{"formula": "Ti2FeCo2Ga", "sg": "Cmcm", "xc": "r2SCAN", "remark": "doubtful: it includes the strain energy of another functional's geometry", "alloy formation enthalpy from the P63/mmc parent compounds Ti2Fe3Ga and Ti2Co3Ga [meV per atom]": -42.07}